Computed values

Cd₂PbRb₂Se₄ in C2/m, +3% uniaxial strain along [010] by WC → strain energy per atom 3.588 meV atom⁻¹, uniaxial stress (tension positive) 1.290 GPa
AlCu in Pm-3m, +2.4% biaxial strain in the (001) plane by r²SCAN (remark: doubtful) → strain energy per atom -5.048 meV atom⁻¹
Cd₅SeTe₄ in R3m, -3% biaxial strain in the (0001) plane by r²SCAN → strain energy per atom 14.43 meV atom⁻¹, mean in-plane stress σ_∥ (positive = tensile) -2.324 GPa
Sc₂SeTe₂ in R-3m, +2.25% shear strain between [1-100] and [11-20] by rVV10 → strain energy per atom 1.324 meV atom⁻¹, shear stress component 0.665 GPa
Pb₄SSe₂Te in P2/m, +0.8% biaxial strain in the (001) plane by optB88-vdW → strain energy per atom 0.833 meV atom⁻¹, mean in-plane stress σ_∥ (positive = tensile) 0.533 GPa
Al₅GaSbAs₅ in P3m1, -1.5% biaxial strain in the (0001) plane by r²SCAN → strain energy per atom 5.667 meV atom⁻¹, mean in-plane stress σ_∥ (positive = tensile) -2.591 GPa
Al₄InPAs₄ in R3m, +2% biaxial strain in the (0001) plane by GGA-PBEsol → strain energy per atom 8.477 meV atom⁻¹, mean in-plane stress σ_∥ (positive = tensile) 2.845 GPa
Cd₃MgS₄ in P-43m, -1.6% biaxial strain in the (001) plane by GGA-PBEsol → strain energy per atom 1.923 meV atom⁻¹, mean in-plane stress σ_∥ (positive = tensile) -0.808 GPa
Al₂GaAs₃ in P3m1, +1% biaxial strain in the (10-10) plane by GGA-PBEsol → strain energy per atom 1.956 meV atom⁻¹, mean in-plane stress σ_∥ (positive = tensile) 1.407 GPa
BaSi2 in P4332, +1.5% uniaxial strain along [001], other dimensions held by vdW-DF3-opt2 → strain energy per atom 1.374 meV atom⁻¹, uniaxial stress (tension positive) 1.200 GPa
rhombohedral Al4C3 in R-3m, -0.5% uniaxial strain along [1-100] by r²SCAN → strain energy per atom 0.284 meV atom⁻¹, uniaxial stress (tension positive) -1.534 GPa
PbBrI in R-3m, +1% biaxial strain in the (0001) plane by PET-OMAD-S+D3(BJ) (machine-learned potential) → strain energy per atom 0.435 meV atom⁻¹, mean in-plane stress σ_∥ (positive = tensile) 0.196 GPa
TiHfN₂O in I4mm, +1.6% biaxial strain in the (110) plane, other dimensions held by BLYP+U → strain energy per atom 9.587 meV atom⁻¹, mean in-plane stress σ_∥ (positive = tensile) 5.641 GPa
zinc-blende MgSe in F-43m, -1.5% biaxial strain in the (001) plane by PET-OMat-S (machine-learned potential) → strain energy per atom 1.706 meV atom⁻¹, mean in-plane stress σ_∥ (positive = tensile) -0.682 GPa
Cd4HgSSe4 in R3m, +0.8% biaxial strain in the (0001) plane by SOGGA → strain energy per atom 0.804 meV atom⁻¹, mean in-plane stress σ_∥ (positive = tensile) 0.696 GPa
AlCuCOCl₄ in P-1, -1% uniaxial strain along [100] by rVV10 → strain energy per atom 0.142 meV atom⁻¹, uniaxial stress (tension positive) -0.211 GPa
delafossite AlAgO₂ in R-3m, -2.25% uniaxial strain along [1-100], other dimensions held by r²SCAN → strain energy per atom 6.166 meV atom⁻¹, uniaxial stress (tension positive) -7.800 GPa
InAgTe₂O₈ in C2/m, -1.5% biaxial strain in the (001) plane by r2SCAN+SOC → strain energy per atom 1.530 meV atom⁻¹, mean in-plane stress σ_∥ (positive = tensile) -1.025 GPa
VK₃O₄ in I-42m, +2% biaxial strain in the (001) plane, other dimensions held by GGA-PBEsol → strain energy per atom 3.681 meV atom⁻¹, mean in-plane stress σ_∥ (positive = tensile) 1.410 GPa
BeZn3S4 in R3m, +2.4% uniaxial strain along [1-100], other dimensions held by PET-OMat-S (machine-learned potential) → strain energy per atom 4.074 meV atom⁻¹, uniaxial stress (tension positive) 2.837 GPa
Cd₅Se₃Te₂ in Imm2, +1.6% biaxial strain in the (010) plane, other dimensions held by GGA-PBEsol → strain energy per atom 4.977 meV atom⁻¹, mean in-plane stress σ_∥ (positive = tensile) 1.585 GPa
Cu₂SrBaS₂F₂ in P4mm, +2.4% shear strain between [110] and [001] by BEEF-vdW → strain energy per atom 1.049 meV atom⁻¹, shear stress component 0.751 GPa
SiS in Cmc2₁, +3% biaxial strain in the (010) plane, other dimensions held by r2SCAN+D3(BJ) → strain energy per atom 16.63 meV atom⁻¹, mean in-plane stress σ_∥ (positive = tensile) 3.873 GPa
ZnO in P3m1, +2.4% biaxial strain in the (0001) plane, other dimensions held by r²SCAN → strain energy per atom 13.89 meV atom⁻¹, mean in-plane stress σ_∥ (positive = tensile) 7.495 GPa